Computed values

| crystal | functional | remark | adsorption energy (negative if bound) [eV] | formation energy (against Al(s), CH4(g), HCl(g) and H2(g)) [eV] |
|---|---|---|---|---|
| AlCpCl2 adsorbed on Al-terminated D023-ZrAl3(110) | r2SCAN+rVV10//rev-vdW-DF2 | the same calculation in rev-vdW-DF2 missed its lab check | -2.31 | 1.90 |